DFT results

[vdW-DF3-opt2] magnesium metavanadate (MgV2O6) [C2/m, #12], at 4 GPa: calculated energy gap = 2.52 eV
[HISS] InAu2AsS4 [P1, #1]: calculated energy gap = 2.03 eV
[HISS] Sn4MgSe2Te3 [R3m, #160], in the unit cell of Pb4MgSe2Te3: calculated energy gap = 0.47 eV
[GW (G₀W₀@r2SCAN)] Li5TlO4 [P2/m, #10]: calculated energy gap = 3.76 eV
[N12-SX] BaSr3O4 [Pm-3m, #221], at 4 GPa: calculated energy gap = 3.90 eV
[r²SCAN] NbRuIrCo [Pmmm], at 4.5 GPa: calculated energy gap = 0.00 eV
[HSE06] Rb2LiTlCl6 [Fm-3m], on the lattice of Cs2LiTlCl6: calculated energy gap = 2.87 eV
[WC] BaSrZnAg [F-43m, #216]: calculated energy gap = 0.00 eV